DFT results

| crystal | system | method | remark | ΔE_a,app (covered − clean), with gas-phase reference states [eV] |
|---|---|---|---|---|
| loss of one Cl atom from adsorbed RhCl3 to the Rh(111) surface, leaving RhCl2* and Cl*, at a CH3 precoverage of 7.0 per nm² | simulation cell of 1.01 nm² in the surface plane | RPBE//rev-vdW-DF2 | the saddle has no imaginary mode on a rigid slab; the clean surface's value is doubtful | 1.88 |
| the reaction HCHO* → CH2* + O* on Ru(0001) precovered with 0.6 cymene per nm² | 1.59 nm² cell, cymene: p-cymene | RPBE//rev-vdW-DF2 | the clean surface's cell may differ in width | 0.11 |